bare monoclinic HfO2(001), surface Hf atom (bonded to 5 O and H; 0.9 Å below the adsorbate-free surface's top heavy atom; one of 2 alike) beside reacted GeH4 (split into GeH3 (on O) and H (on Hf)), coverage 0.95 per nm² by r2SCAN+rVV10 (remark: the surface is metastable, as it has a lower form; other products may be lower) -> shortest bond length Hf-O 2.02 Å, longest bond length Hf-O 2.24 Å, bond length Hf-H 2.13 Å